Within r2SCAN, elpasolite Cs2KLuF6 is found to have an elastic bulk modulus of 35 GPa, a shear modulus of 18 GPa and an elastic modulus (E) of 46 GPa.
Li3H2F in Cmc2_1, no. 36 was studied in r2SCAN, where its elastic bulk modulus equals 33 GPa, its shear modulus equals 17 GPa and its elastic modulus (E) equals 43 GPa.
Within r2SCAN, Tl2Ba2O3 in I2_13, no. 199 is found to have an elastic bulk modulus of 52 GPa, a shear modulus of 30 GPa and an elastic modulus (E) of 75 GPa.
Within r2SCAN, LiCaN in Pnma, no. 62 is found to have an elastic bulk modulus of 75 GPa, a shear modulus of 43 GPa and an elastic modulus (E) of 109 GPa.
Within r2SCAN+rVV10, CsLiCl2 in P4/nmm, no. 129 is found to have an elastic bulk modulus of 22 GPa, a shear modulus of 9 GPa and an elastic modulus (E) of 24 GPa.
Within PBEsol, Th2IrGe2 in C2/m is found to have an elastic bulk modulus of 113 GPa, a shear modulus of 41 GPa and an elastic modulus (E) of 110 GPa.
Within r2SCAN, ZrNbP in Pnma, no. 62 is found to have an elastic bulk modulus of 180 GPa, a shear modulus of 107 GPa and an elastic modulus (E) of 268 GPa.
NdCdOBr3 in P-3m1 was studied in r2SCAN+rVV10, where its elastic bulk modulus equals 28 GPa, its shear modulus equals 14 GPa and its elastic modulus (E) equals 37 GPa.
Ti4Tc in I4/m was studied in r2SCAN, where its elastic bulk modulus equals 136 GPa, its shear modulus equals 58 GPa and its elastic modulus (E) equals 152 GPa.
Y2ZnSe4 in Fd-3m was studied in r2SCAN+rVV10, where its elastic bulk modulus equals 63 GPa, its shear modulus equals 26 GPa and its elastic modulus (E) equals 68 GPa.
Within r2SCAN, scheelite-type KReO4 is found to have an elastic bulk modulus of 25 GPa, a shear modulus of 14 GPa and an elastic modulus (E) of 35 GPa. Experiment gives it a bulk modulus of 18 GPa.
alpha-Fe2O3 was studied in r2SCAN+U, where its elastic bulk modulus equals 215 GPa, its shear modulus equals 93 GPa and its elastic modulus (E) equals 243 GPa. In experiments on Fe2O3 (R-3c), the bulk modulus is 228 GPa (haematite, 298 K, K' fixed at 4.0), the shear modulus is 91 GPa (hematite, 298 K, isotropic average) and the Young's modulus is 275 GPa (hematite).
LiTi2Zn2Al in P4/mmm, no. 123 was studied in PBEsol, where its elastic bulk modulus equals 77 GPa, its shear modulus equals 52 GPa and its elastic modulus (E) equals 127 GPa.
Within r2SCAN, Co2NiBe2B in Cmcm, no. 63 is found to have an elastic bulk modulus of 247 GPa, a shear modulus of 153 GPa and an elastic modulus (E) of 380 GPa.
Within r2SCAN, Tl2CdThSe4 in P2/m, no. 10 is found to have an elastic bulk modulus of 40 GPa, a shear modulus of 18 GPa and an elastic modulus (E) of 46 GPa.
Within r2SCAN+rVV10, KAgMgTe2 in P3m1, no. 156 is found to have an elastic bulk modulus of 28 GPa, a shear modulus of 13 GPa and an elastic modulus (E) of 34 GPa.
LiNiO2 in C2/m, no. 12 was studied in r2SCAN, where its elastic bulk modulus equals 140 GPa, its shear modulus equals 83 GPa and its elastic modulus (E) equals 207 GPa.